Task: estimate the r2SCAN+rVV10 result for C18H14ClNO3 (P2_1, #4).
Answer: E(VB) − E(VB−1) 0.09 eV

Task: estimate the r2SCAN result for Zr2Co12As7 (P-6, #174).
Answer: V/N 12.9 Å^3/atom

Task: estimate the r2SCAN+rVV10 result for Y8SbP3Te4 (R-3m, #166).
Answer: V/N 26.6 Å^3/atom

Q: What does r2SCAN+rVV10 give for BaLaAuTe2Se (Cmcm, #63)?
A: The Vzz(Ba) is -1.82 ×10²¹ V/m², the (Vxx − Vyy)/Vzz at the Ba site is 0.02, the modulus of the barium nuclear quadrupole coupling e²Qq/h is 10.4 MHz, the Ba NQR frequency ν_NQR (highest line) is 5.19 MHz, the Vzz(La) is -3.66 ×10²¹ V/m² and the (Vxx − Vyy)/Vzz at the La site is 0.35.